RhNi₂Mg₈ in C2/m by r2SCAN -> interband ε2 (3 eV) 12, interband ε2 (5 eV) 3.7
Ru₆Ti₅Zr in Immm by r2SCAN -> interband ε2 (0.5 eV) 17, interband ε2 (0.75 eV) 21, interband ε2 (1 eV) 20, interband ε2 (1.25 eV) 18, interband ε2 (1.5 eV) 20, interband ε2 (2 eV) 36